Relaxed structures from a DFT study of S on P's site at the P core of the 30° Shockley partial in GaP (F-43m)

They can include metastable forms and reference structures, such as a clean host or a free molecule. Learned potentials proposed many of the starting structures, and made any amorphous part.

The defect in the dipole's cell (Ga288P287S, charge +1), relaxed in r2SCAN:
576
Lattice="20.6184 -18.908 0.9328 19.5518 18.908 -0.8187 0 0 15.4207" pbc="T T T"
P 12.015 9.046 -0.344
Ga 27.621 9.819 -0.276
P 16.533 5.896 -0.174
Ga 25.441 6.669 -0.197
P 18.739 9.032 -0.156
P 25.411 9.031 -0.201
Ga 14.261 9.825 -0.223
Ga 20.966 9.813 -0.151
P 14.286 12.19 -0.198
P 21.071 2.742 -0.067
Ga 16.602 3.541 -0.11
Ga 23.289 3.528 -0.092
P 23.223 5.888 -0.145
Ga 18.766 6.674 -0.143
P 20.967 12.174 -0.116
Ga 16.528 12.971 -0.126
Ga 23.184 12.957 -0.144
P 23.207 15.317 -0.071
Ga 21.184 0.384 0.044
P 16.592 15.332 -0.042
Ga 18.831 16.134 -0.016
P 12.467 -0.427 0.14
Ga 14.64 0.402 0.052
Ga 25.829 -2.748 0.229
Ga 12.582 -2.77 0.268
P 28.169 -6.671 0.388
P 30.427 -3.45 0.388
Ga 10.305 -6.13 0.452
Ga 30.409 -5.836 0.48
S 10.342 -3.738 0.46
P 8.055 -6.731 0.571
Ga 5.849 -2.783 0.691
Ga 32.695 -2.701 0.826
P 5.908 -0.411 0.826
Ga 3.754 0.427 0.931
P 39.644 -0.406 1.061
Ga 37.439 0.396 1.119
P 32.869 -0.355 1.228
P 4.059 2.773 1.155
Ga 6.327 3.542 1.218
P 6.385 5.903 1.318
Ga 33.164 3.602 1.441
P 33.2 5.954 1.477
Ga 8.638 6.664 1.5
P 9.226 -0.605 1.613
P 10.986 2.698 1.626
P 30.953 2.886 1.608
Ga 28.758 6.723 1.61
P 28.741 9.075 1.632
Ga 10.895 9.861 1.559
Ga 13.217 3.534 1.735
P 13.162 5.893 1.659
P 26.559 5.9 1.723
Ga 15.402 6.679 1.739
P 15.386 9.04 1.717
Ga 24.297 9.805 1.738
P 17.724 2.747 1.841
P 24.406 2.745 1.839
Ga 19.951 3.53 1.849
Ga 26.616 3.536 1.776
P 19.884 5.888 1.792
Ga 22.109 6.668 1.783
P 22.078 9.027 1.773
Ga 17.622 9.821 1.769
P 17.636 12.182 1.804
P 24.289 12.165 1.766
Ga 19.865 12.969 1.822
P 28.888 -0.392 1.882
Ga 24.537 0.386 1.936
P 19.917 15.33 1.903
Ga 22.139 16.132 1.887
P 15.65 -0.397 2.034
P 22.323 -0.404 1.972
Ga 11.314 0.383 2.007
Ga 17.867 0.394 1.99
P 18.011 -16.142 2.121
Ga 20.232 -15.344 2.089
P 20.233 -3.544 2.106
Ga 15.781 -2.753 2.127
Ga 22.459 -2.761 2.108
P 20.296 -12.983 2.164
Ga 15.864 -12.185 2.222
Ga 22.526 -12.197 2.175
P 15.868 -9.827 2.245
P 22.55 -9.835 2.202
Ga 24.786 -9.053 2.245
Ga 18.09 -9.046 2.202
P 18.068 -6.686 2.187
P 24.778 -6.691 2.219
Ga 20.294 -5.903 2.171
P 13.56 -3.567 2.226
P 26.974 -3.537 2.198
Ga 29.206 -2.711 2.239
Ga 30.941 0.627 2.241
Ga 13.624 -5.931 2.259
Ga 27.015 -5.898 2.289
P 29.28 -9.865 2.391
Ga 11.415 -9.08 2.368
P 11.406 -6.711 2.404
P 31.534 -6.667 2.443
Ga 9.146 -2.847 2.374
Ga 6.947 -5.974 2.525
P 6.959 -3.619 2.559
Ga 7.2 0.393 2.641
Ga 33.786 -5.91 2.652
P 33.839 -3.548 2.735
Ga 36.104 -2.777 2.827
P 2.733 -0.407 2.863
Ga 0.532 0.405 2.919
P 36.339 -0.418 3.029
Ga 34.145 0.362 3.125
P 7.501 2.708 3.133
P 34.248 2.755 3.326
Ga 32.094 6.722 3.423
Ga 9.78 3.448 3.481
Ga 29.886 3.693 3.547
P 9.775 5.835 3.459
P 29.857 6.019 3.539
P 12.015 9.043 3.512
Ga 12.014 6.666 3.562
Ga 14.258 9.829 3.633
Ga 27.628 9.824 3.58
P 14.352 2.745 3.704
P 27.727 2.755 3.696
Ga 16.592 3.532 3.749
P 16.529 5.89 3.682
P 23.228 5.888 3.708
Ga 18.763 6.672 3.713
Ga 25.446 6.676 3.656
P 18.74 9.032 3.699
P 25.414 9.036 3.654
Ga 20.968 9.816 3.705
P 14.278 12.196 3.66
P 20.978 12.179 3.737
Ga 16.52 12.972 3.734
Ga 23.199 12.967 3.713
Ga 27.802 0.371 3.826
P 21.075 2.743 3.786
Ga 23.29 3.528 3.761
P 16.576 15.333 3.823
P 23.254 15.333 3.781
Ga 18.812 16.132 3.844
P 19.003 -0.401 3.91
P 25.605 -0.406 3.903
Ga 14.482 0.399 3.934
Ga 21.213 0.386 3.89
P 21.333 -16.137 4.011
Ga 23.569 -15.339 4.023
Ga 19.114 -2.758 4.022
P 12.234 -0.411 4.046
Ga 16.903 -15.349 4.066
P 16.961 -12.983 4.133
P 23.64 -12.98 4.105
Ga 19.183 -12.195 4.1
P 19.199 -9.833 4.127
Ga 21.427 -9.049 4.126
P 21.411 -6.689 4.107
Ga 16.956 -5.906 4.114
Ga 23.644 -5.909 4.132
P 23.587 -3.55 4.059
P 16.894 -3.548 4.053
Ga 12.444 -2.759 4.146
Ga 25.818 -2.757 4.092
Ga 25.882 -12.199 4.168
P 25.916 -9.833 4.186
Ga 14.759 -9.054 4.183
P 14.738 -6.696 4.176
P 28.172 -6.668 4.242
P 30.442 -3.445 4.238
P 12.543 -9.838 4.265
Ga 28.16 -9.045 4.292
Ga 10.25 -5.914 4.326
Ga 30.414 -5.833 4.333
P 10.232 -3.52 4.332
P 8.056 -6.726 4.432
Ga 5.926 -2.787 4.55
P 6.185 -0.423 4.64
Ga 32.732 -2.733 4.669
Ga 31.01 0.623 4.722
Ga 3.933 0.4 4.754
P 39.58 -0.407 4.933
Ga 37.378 0.399 5.002
P 4.089 2.761 5.001
P 33.061 -0.412 5.073
Ga 6.345 3.533 5.06
P 6.395 5.898 5.161
Ga 33.185 3.609 5.276
P 33.206 5.96 5.332
Ga 8.643 6.665 5.348
P 30.989 2.87 5.425
Ga 10.895 9.863 5.413
P 10.944 2.677 5.506
P 13.151 5.878 5.519
Ga 28.752 6.731 5.49
P 28.74 9.077 5.496
Ga 13.196 3.512 5.599
Ga 26.606 3.539 5.612
P 19.886 5.888 5.646
P 26.554 5.902 5.578
Ga 15.395 6.671 5.594
Ga 22.11 6.666 5.636
P 15.383 9.034 5.57
P 22.077 9.025 5.628
Ga 17.621 9.816 5.623
Ga 24.296 9.802 5.593
P 24.285 12.16 5.628
P 29.066 -0.342 5.727
P 17.73 2.748 5.692
P 24.398 2.744 5.695
Ga 19.955 3.53 5.703
P 17.639 12.178 5.655
Ga 19.868 12.968 5.673
P 19.925 15.33 5.748
Ga 22.148 16.137 5.728
P 15.673 -0.403 5.83
P 22.3 -0.407 5.843
Ga 17.88 0.394 5.812
Ga 24.505 0.385 5.817
Ga 20.222 -15.341 5.948
P 17.997 -16.14 5.98
P 20.291 -12.98 6.021
Ga 22.521 -12.189 6.031
P 18.064 -6.684 6.046
Ga 20.289 -5.904 6.029
P 13.576 -3.566 6.044
P 20.226 -3.545 5.965
P 26.996 -3.519 6.05
Ga 15.782 -2.759 5.971
Ga 22.452 -2.763 5.967
Ga 15.868 -12.18 6.076
P 15.868 -9.823 6.104
P 22.55 -9.828 6.057
Ga 18.089 -9.044 6.06
Ga 24.787 -9.046 6.102
P 24.785 -6.682 6.074
Ga 13.617 -5.925 6.103
Ga 27.025 -5.886 6.142
Ga 29.235 -2.679 6.087
Ga 11.174 0.374 6.05
P 29.282 -9.864 6.244
Ga 11.415 -9.083 6.195
P 11.407 -6.731 6.194
P 31.531 -6.665 6.299
Ga 6.943 -5.976 6.385
Ga 9.147 -2.882 6.387
Ga 33.782 -5.907 6.517
P 6.947 -3.628 6.46
P 33.828 -3.544 6.614
Ga 36.088 -2.765 6.695
P 2.764 -0.401 6.654
Ga 0.558 0.405 6.726
Ga 7.08 0.415 6.691
P 36.269 -0.401 6.926
Ga 34.058 0.422 7.048
P 7.461 2.741 7.012
P 9.154 -0.591 7.065
P 34.235 2.788 7.192
Ga 9.755 3.471 7.347
P 9.766 5.851 7.317
Ga 32.087 6.724 7.278
Ga 29.893 3.588 7.382
P 29.872 5.949 7.385
Ga 12.01 6.671 7.417
P 12.016 9.047 7.366
Ga 27.617 9.823 7.435
P 27.709 2.771 7.541
P 16.535 5.898 7.536
Ga 25.439 6.667 7.513
P 25.409 9.026 7.51
Ga 14.261 9.826 7.487
P 14.287 12.191 7.513
Ga 27.88 0.417 7.619
P 14.375 2.745 7.556
P 21.07 2.741 7.643
Ga 16.602 3.543 7.6
Ga 23.288 3.527 7.618
P 23.222 5.885 7.565
Ga 18.767 6.675 7.567
P 18.739 9.033 7.554
Ga 20.966 9.814 7.56
P 20.967 12.174 7.594
Ga 16.529 12.971 7.585
Ga 23.185 12.958 7.567
P 23.212 15.318 7.641
P 25.665 -0.395 7.729
P 16.594 15.332 7.669
Ga 18.835 16.134 7.695
P 18.966 -0.4 7.772
Ga 14.63 0.403 7.762
Ga 21.182 0.383 7.755
P 21.34 -16.138 7.857
Ga 16.902 -15.344 7.928
Ga 23.577 -15.341 7.866
P 16.884 -3.543 7.912
P 23.595 -3.544 7.911
Ga 19.103 -2.756 7.881
Ga 25.828 -2.748 7.939
P 12.474 -0.438 7.85
P 16.96 -12.98 7.991
P 23.643 -12.982 7.952
Ga 19.182 -12.194 7.958
Ga 25.887 -12.208 8.017
P 19.201 -9.831 7.983
P 25.917 -9.84 8.039
Ga 14.747 -9.05 8.04
Ga 21.429 -9.047 7.982
P 14.722 -6.69 8.032
P 21.415 -6.687 7.962
Ga 16.943 -5.903 7.972
Ga 23.648 -5.904 7.985
Ga 12.493 -2.802 7.986
P 12.525 -9.824 8.123
Ga 28.159 -9.049 8.146
P 28.169 -6.671 8.098
P 30.427 -3.449 8.098
Ga 10.31 -6.06 8.162
Ga 30.409 -5.835 8.19
P 10.348 -3.744 8.17
P 8.067 -6.741 8.282
Ga 5.859 -2.786 8.403
Ga 32.695 -2.701 8.536
P 5.906 -0.41 8.537
Ga 3.756 0.427 8.642
P 39.645 -0.406 8.772
Ga 37.439 0.396 8.829
P 32.87 -0.355 8.939
P 4.058 2.774 8.866
Ga 6.325 3.547 8.929
P 6.384 5.907 9.029
Ga 33.163 3.604 9.152
P 33.198 5.956 9.189
Ga 8.638 6.666 9.21
P 9.215 -0.598 9.329
P 10.987 2.702 9.334
P 30.953 2.886 9.319
Ga 28.757 6.723 9.32
P 28.741 9.072 9.34
Ga 10.895 9.862 9.269
Ga 13.216 3.537 9.442
P 13.163 5.895 9.369
P 26.558 5.898 9.433
Ga 15.403 6.681 9.449
P 15.387 9.041 9.428
Ga 24.298 9.807 9.445
P 24.405 2.744 9.549
Ga 26.615 3.535 9.486
P 19.884 5.888 9.503
Ga 22.109 6.668 9.493
P 22.078 9.028 9.483
Ga 17.623 9.822 9.48
P 17.637 12.183 9.515
P 24.292 12.166 9.476
Ga 19.866 12.969 9.532
P 28.888 -0.392 9.592
Ga 24.536 0.385 9.647
P 17.725 2.748 9.551
Ga 19.951 3.53 9.56
P 19.922 15.331 9.616
Ga 22.147 16.131 9.598
P 15.652 -0.398 9.741
P 22.323 -0.405 9.683
Ga 11.305 0.383 9.699
Ga 17.866 0.395 9.7
P 18.011 -16.142 9.831
Ga 20.232 -15.343 9.8
P 20.232 -3.544 9.816
Ga 15.781 -2.754 9.84
Ga 22.458 -2.761 9.819
P 20.296 -12.983 9.874
Ga 15.862 -12.183 9.932
Ga 22.526 -12.197 9.885
P 22.549 -9.835 9.912
Ga 18.088 -9.045 9.913
P 18.066 -6.685 9.896
P 24.778 -6.691 9.929
Ga 20.291 -5.903 9.881
P 13.574 -3.562 9.927
P 26.973 -3.537 9.908
Ga 29.206 -2.711 9.949
P 15.866 -9.825 9.955
Ga 24.786 -9.053 9.955
Ga 13.612 -5.922 9.971
Ga 27.015 -5.898 9.999
Ga 9.182 -2.884 10.017
Ga 30.941 0.627 9.951
P 29.28 -9.863 10.102
Ga 11.415 -9.08 10.081
P 11.404 -6.726 10.108
P 31.534 -6.667 10.153
Ga 6.95 -5.964 10.218
P 6.974 -3.611 10.275
Ga 7.214 0.397 10.341
Ga 33.786 -5.91 10.362
P 33.84 -3.548 10.445
Ga 36.104 -2.776 10.537
P 2.734 -0.408 10.575
Ga 0.533 0.404 10.63
P 36.339 -0.417 10.739
Ga 34.145 0.362 10.836
P 7.498 2.712 10.844
P 34.248 2.755 11.036
Ga 32.094 6.722 11.137
Ga 9.776 3.451 11.184
P 9.774 5.838 11.169
P 29.857 6.019 11.249
P 12.016 9.044 11.223
Ga 29.886 3.693 11.258
Ga 12.014 6.667 11.271
Ga 14.258 9.829 11.344
Ga 27.628 9.823 11.284
P 14.352 2.746 11.412
P 27.727 2.755 11.407
P 16.529 5.891 11.392
P 23.229 5.888 11.419
Ga 18.763 6.672 11.423
Ga 25.446 6.676 11.365
P 18.741 9.033 11.409
P 25.414 9.036 11.362
Ga 20.969 9.816 11.415
P 14.279 12.196 11.371
P 20.979 12.18 11.448
Ga 16.52 12.972 11.444
Ga 23.201 12.967 11.419
Ga 27.802 0.371 11.536
P 21.075 2.743 11.496
Ga 16.592 3.533 11.458
Ga 23.29 3.528 11.471
P 16.576 15.333 11.534
P 23.263 15.333 11.497
P 19.004 -0.402 11.62
P 25.605 -0.407 11.613
Ga 14.483 0.399 11.637
Ga 21.213 0.387 11.601
Ga 18.813 16.131 11.554
P 21.333 -16.137 11.722
Ga 23.569 -15.339 11.733
Ga 19.117 -2.758 11.736
P 12.236 -0.413 11.742
Ga 16.903 -15.349 11.776
P 16.961 -12.983 11.843
P 23.64 -12.98 11.816
Ga 19.183 -12.196 11.81
P 19.199 -9.833 11.837
Ga 21.427 -9.049 11.836
P 21.411 -6.689 11.817
Ga 16.957 -5.907 11.826
Ga 23.644 -5.909 11.842
P 23.587 -3.55 11.769
P 16.899 -3.549 11.764
Ga 12.446 -2.76 11.832
Ga 25.818 -2.757 11.802
Ga 25.882 -12.199 11.88
P 25.916 -9.833 11.897
Ga 14.759 -9.054 11.895
P 14.738 -6.697 11.883
P 30.442 -3.445 11.948
P 12.543 -9.838 11.98
Ga 28.16 -9.045 12.003
P 28.172 -6.667 11.952
Ga 10.251 -5.913 12.015
Ga 30.414 -5.833 12.043
P 10.233 -3.519 12.039
P 8.057 -6.726 12.131
Ga 5.939 -2.789 12.249
P 6.19 -0.424 12.344
Ga 32.732 -2.733 12.379
Ga 31.01 0.623 12.432
Ga 3.937 0.399 12.463
P 39.58 -0.407 12.644
Ga 37.378 0.399 12.713
P 4.09 2.76 12.712
P 33.061 -0.412 12.784
Ga 6.345 3.532 12.769
P 6.395 5.897 12.873
Ga 33.185 3.608 12.987
P 33.207 5.958 13.043
P 30.989 2.87 13.136
Ga 8.643 6.665 13.058
Ga 10.895 9.863 13.123
P 10.943 2.678 13.214
P 13.151 5.877 13.229
Ga 28.753 6.731 13.2
P 28.739 9.08 13.204
Ga 13.197 3.512 13.307
Ga 26.607 3.54 13.322
P 26.555 5.904 13.288
Ga 15.395 6.67 13.304
Ga 22.11 6.667 13.346
P 15.383 9.033 13.281
P 22.077 9.026 13.338
Ga 17.621 9.816 13.333
Ga 24.297 9.801 13.3
P 24.285 12.16 13.337
P 29.066 -0.342 13.438
P 17.73 2.747 13.402
P 24.399 2.745 13.405
Ga 19.955 3.53 13.413
P 19.886 5.887 13.356
P 17.639 12.178 13.366
Ga 19.868 12.968 13.382
Ga 22.147 16.137 13.435
P 15.673 -0.403 13.538
Ga 17.882 0.394 13.522
Ga 24.505 0.385 13.527
P 19.924 15.33 13.458
P 22.301 -0.407 13.553
P 17.997 -16.14 13.69
Ga 20.222 -15.341 13.658
P 20.291 -12.98 13.731
Ga 22.522 -12.19 13.742
Ga 20.292 -5.904 13.74
P 13.574 -3.574 13.737
P 20.23 -3.546 13.677
Ga 15.791 -2.757 13.681
Ga 22.455 -2.763 13.678
Ga 11.186 0.377 13.738
Ga 15.869 -12.182 13.786
P 15.87 -9.824 13.814
P 22.55 -9.829 13.767
Ga 18.091 -9.045 13.771
Ga 24.788 -9.046 13.813
P 18.067 -6.686 13.756
P 24.786 -6.682 13.784
Ga 13.629 -5.935 13.815
P 26.996 -3.519 13.76
Ga 29.235 -2.679 13.797
Ga 11.415 -9.082 13.909
P 11.407 -6.715 13.898
Ga 27.026 -5.886 13.853
P 29.281 -9.865 13.955
P 31.531 -6.665 14.01
Ga 9.13 -2.854 14.04
Ga 6.942 -5.986 14.076
Ga 33.781 -5.908 14.228
P 6.953 -3.636 14.181
P 33.827 -3.545 14.324
Ga 36.087 -2.765 14.404
P 2.766 -0.401 14.363
Ga 0.558 0.405 14.436
Ga 7.078 0.408 14.395
P 36.269 -0.401 14.636
P 7.465 2.733 14.721
P 9.168 -0.596 14.776
Ga 34.058 0.421 14.758
P 34.236 2.787 14.903
P 9.766 5.848 15.027
Ga 32.088 6.723 14.989
Ga 9.756 3.469 15.057
Ga 29.893 3.588 15.092
P 29.873 5.95 15.095
Ga 12.01 6.669 15.127
Ga 27.88 0.418 15.329
P 14.372 2.742 15.266
P 27.709 2.772 15.252
P 25.666 -0.395 15.44
P 18.966 -0.399 15.483
P 21.34 -16.138 15.567
Ga 16.903 -15.345 15.638
Ga 23.578 -15.342 15.576
P 16.884 -3.544 15.622
P 23.597 -3.544 15.622
Ga 19.106 -2.755 15.591
P 16.961 -12.981 15.701
P 23.644 -12.982 15.662
Ga 19.184 -12.195 15.668
Ga 25.887 -12.209 15.728
P 19.202 -9.833 15.693
P 25.917 -9.84 15.75
Ga 21.43 -9.048 15.693
P 14.729 -6.694 15.742
P 21.417 -6.687 15.673
Ga 16.951 -5.904 15.682
Ga 23.649 -5.904 15.696
P 12.527 -9.823 15.833
Ga 14.752 -9.056 15.75
Ga 28.159 -9.049 15.856
